Within DFT-HSE06, an O vacancy in the interface region of SiO2 on Si(001), model 3 (5.6 Å from interface 1 in a-SiO2, coordinated by 2 Si) (remark: one site in one model; one charge is only metastable; not converged with the cell's size; this method missed its lab check) is found to have a trap energy E_T − E_V for the +1/0 transition, referenced to the Si valence band of -1.68 eV, a distance of the (+1/0) trap level below E_C of Si of 2.81 eV, a trap energy E_T − E_V for the +1/0 transition, with respect to the a-SiO2 valence band of 2.09 eV and a separation between the amorphous SiO2 conduction-band edge and the +1/0 trap level, E_C − E_t of 5.38 eV.